DFT results

Calculations on N8 Ta5 V3 (Amm2, no. 38) with r2SCAN yield a density of states within about 0.4 eV of the Fermi level of 0.229 states/eV per atom, a shear modulus (Hill average) of 226.3 GPa, a Young's modulus (Hill average) of 558.1 GPa, a Poisson's ratio (Hill average) of 0.233, a longitudinal speed of sound in a polycrystal of 7.278 km/s and a transverse speed of sound in a polycrystal of 4.293 km/s.
With HSE06, we obtain for LHO (C2/m, no. 12) a calculated band gap of 5.63 eV. As measured, La2Hf2O7 (amorphous) has an optical gap of 5.18 eV (film, indirect, as-grown, transmittance Tauc plot).
With r2SCAN, we obtain for cubic antiperovskite Ca3GeO (Pm-3m) (at 4 GPa) a median energy of the optical transitions of 2.302 eV.
Calculations on C10H4Cl2N4Se4 (P2_1/c, no. 14) with LDA (remark: doubtful) yield a hole mass (harmonic mean over directions) of 2.345 m_e.
With r2SCAN, we obtain for Ta2 W5 (R-3m, no. 166) a density of states within about 0.2 eV of the Fermi level of 0.360 states/eV per atom, a shear modulus (Hill average) of 125.3 GPa, a Young's modulus (Hill average) of 328.0 GPa, an elastic constant C11 of 451.1 GPa, an elastic constant C12 of 196.7 GPa and an elastic constant C13 of 214.9 GPa.
With GW (G0W0 from PBEsol), we obtain for B2 Ca2 O7 Si1 (P-42_1m, no. 113) (uniaxial strain ∥ [100]: +1%) a calculated smallest direct gap of 8.395 eV.
Calculations on Ir1 Ti4 Zr1 (C2/m, no. 12) with PBEsol yield a volume of 16.6 Å³ per atom.
Calculations on Al1 Ga2 N2 P1 (P6_3mc, no. 186) with r2SCAN+rVV10 yield a density of 4.493 g/cm³, a mean distance to the nearest neighbour of 1.987 Å, a lattice constant a of 3.382 Å, a lattice constant c of 16.82 Å and a mean distance from the P site to its first shell of neighbours of 2.228 Å.
Calculations on In2 N1 O1 Sc6 (P4/mmm, no. 123) with r2SCAN yield a volume of 17.7 Å³ per atom.
Calculations on Ti2Co3Rh3 (R-3m) with PET-OMat-S (machine-learned potential) yield a volume of 13.0 Å³ per atom.
Calculations on H2TeNF5 (P21) with r2SCAN+D3(BJ) yield a hole mass (harmonic mean over directions) of 4.687 m_e.
Calculations on indium monobismuthide (P4/nmm, no. 129) (+2.4% biaxial strain parallel to (110), zero out-of-plane strain) with WC (remark: doubtful: the k-mesh, or the interpolation on it, may be too coarse) yield a density of states within about 0.2 eV of the Fermi level of 0.285 states/eV per atom and a mean Fermi velocity of 5.378 10⁵ m/s.
Calculations on TiW3S6Se2 (R-3m) with PBEsol yield a volume of 17.8 Å³ per atom.
Calculations on Pd6 Ta1 Zn1 (P-6m2, no. 187) with HSEsol yield a density of states within about 0.2 eV of the Fermi level of 0.226 states/eV per atom.
Calculations on Al2 As1 P1 (R3m, no. 160) (under biaxial strain of -0.8% in the (10-10) plane) with GW (G0W0 from r2SCAN) yield a calculated band gap of 2.16 eV.
With r2SCAN, we obtain for Ni1 O4 Sr3 (R-3c, no. 167) a density of 5.154 g/cm³, a mean distance to the nearest neighbour of 2.185 Å, a lattice constant a of 7.453 Å, a lattice constant c of 15.49 Å and a mean distance from the Sr site to its 7 nearest neighbours of 2.633 Å.